When ordered Al0.75Ga0.25Te in I-42m is calculated with r²SCAN, the calculated band gap is 0.0 eV.
In the lab, bulk Hg3Li (DO_19, P63/mmc) shows a band gap of 0 eV (a metal, no gap). When a Hg3Li(0001) slab in P63/mmc (film thickness 4.7 Å) is calculated with LDA, the calculated band gap is 0.0 eV.